{"formula": "initially unpassivated rhodium (100) surface with sulfur adsorbed to an areal density of 13.9 atoms/nm²", "case": "1.15 nm² cell", "xc": "r²SCAN+rVV10", "remark": "a rebuilt layer, which a real surface needn't reach; from a provisional projection; its electronic state is in doubt; r2SCAN+rVV10's magnetism here may be an artefact", "mean S-Rh ICOHP (added S bonded to 4 Rh) [eV]": -2.98, "mean S-Rh bond order ICOBI (added S bonded to 4 Rh)": 0.47}